{"formula": "Sr2YScPd4Zn4", "sg": "C2/m", "xc": "HSE", "average DOS within approximately ±0.4 eV of the Fermi level [states/eV per atom]": 0.506}
{"formula": "hexagonal Cd15Pt", "sg": "P-6m2", "xc": "r²SCAN+SOC", "average DOS within approximately ±0.4 eV of the Fermi level [states/eV per atom]": 0.240}
{"formula": "MnNi5Ag6", "sg": "Immm", "xc": "vdW-DF-cx", "average DOS within approximately ±0.4 eV of the Fermi level [states/eV per atom]": 1.113, "spin polarization ratio near the Fermi energy [%]": -29.01, "max. atomic spin moment m_s [Bohr magnetons]": 3.754}
{"formula": "monoclinic Ni3Co3Ge2Si4", "sg": "Pm", "case": "sheared by +2.25% between the [100] and [010] axes", "xc": "GGA-PBEsol", "average DOS within approximately ±0.4 eV of the Fermi level [states/eV per atom]": 0.535, "strain energy [meV/atom]": 2.219, "τ [GPa]": 2.721}
{"formula": "cubic InAu6O8", "sg": "Fm-3m", "xc": "r²SCAN", "average DOS within approximately ±0.4 eV of the Fermi level [states/eV per atom]": 0.412}
{"formula": "trigonal MoBaAsO6", "sg": "P312", "xc": "OFR2", "average DOS within approximately ±0.4 eV of the Fermi level [states/eV per atom]": 0.109, "spin polarization ratio near the Fermi energy [%]": 47.54, "max. atomic spin moment m_s [Bohr magnetons]": 0.727}
{"formula": "monoclinic Bi3La4Te", "sg": "P2/c", "case": "under biaxial strain of +1% in the (100) plane", "xc": "HSE", "average DOS within approximately ±0.4 eV of the Fermi level [states/eV per atom]": 0.278, "strain energy [meV/atom]": 1.750, "mean in-plane normal stress in the tension-positive convention [GPa]": 0.778}
{"formula": "trigonal W3NbS3Se5", "sg": "P3m1", "case": "under biaxial strain of -2% in the (0001) plane", "xc": "HSE06+D3(BJ)", "average DOS within approximately ±0.4 eV of the Fermi level [states/eV per atom]": 0.221}